Simulation summary

r2SCAN predicts that Na18PdO8 (P-31m) has a ΔEf of -1.15 eV atom⁻¹.
PBEsol gives Re2C (P63/mmc) a ΔEf of -0.12 eV atom⁻¹.
r2SCAN+rVV10 gives Na2CaPdBi4 (P4/nmm) a ΔEf of -0.49 eV atom⁻¹.
r2SCAN+rVV10 predicts that LaZnSn (P6₃/mmc) has a ΔEf of -0.78 eV atom⁻¹.
r2SCAN gives CsCl-type MgTl a ΔEf of -0.03 eV atom⁻¹. When it is measured, the formation enthalpy is -12 kcal/mol (298 K).
r2SCAN gives Mg₂Ga (I4₁/amd) a ΔEf of -0.09 eV atom⁻¹. Measurements on Mg2Ga (P-62c) find a formation enthalpy of -35.1 kJ/mol (referred to solid Mg and solid Ga).
r2SCAN+rVV10 gives Cs2NaSbS4 (C2) a ΔEf of -1.02 eV atom⁻¹.
r2SCAN+rVV10 predicts that Lu2OsCF2 (Immm) has a ΔEf of -2.20 eV atom⁻¹.